DFT results

DFT-r2SCAN gives a dilute As impurity in MoN$_{6}$Ti$_{5}$ (space group C2/m, monoclinic) an enthalpy of solution of As of 4.04 eV, an As dissolution enthalpy under solute-saturated conditions of 4.75 eV and a volume change per As solute atom of 3.2 Å^3.

DFT-r2SCAN gives a dilute As impurity in Co$_{7}$NiSi$_{16}$ (space group Fm-3m, cubic) an enthalpy of solution of As of 0.54 eV, an As dissolution enthalpy under solute-saturated conditions of 0.68 eV and a volume change per As solute atom of 3.1 Å^3.

DFT-r2SCAN gives a dilute As solute in MoSi (space group P4/nmm) an enthalpy of solution of As of 0.03 eV, an As dissolution enthalpy under solute-saturated conditions of 0.36 eV and a volume change per As solute atom of 2.6 Å^3.

DFT-r2SCAN gives a dilute As solute in CoGaGe2 (space group Cmcm) an enthalpy of solution of As of 0.26 eV, an As dissolution enthalpy under solute-saturated conditions of 0.97 eV and a volume change per As solute atom of 2.3 Å^3.

DFT-r2SCAN predicts that a dilute As impurity in MnSi$_{2}$Zr (space group Immm, orthorhombic) has an enthalpy of solution of As of -0.31 eV, an As dissolution enthalpy under solute-saturated conditions of 0.54 eV, a volume change per As solute atom of 2.3 Å^3 and an excess of the dissolution enthalpy at saturation over its element-referenced value of 0.85 eV.

DFT-r2SCAN gives a dilute As impurity in orthorhombic palladium monogermanide an enthalpy of solution of As of 0.17 eV, an As dissolution enthalpy under solute-saturated conditions of 0.33 eV, a volume change per As solute atom of 1.5 Å^3 and an excess of the dissolution enthalpy at saturation over its element-referenced value of 0.15 eV.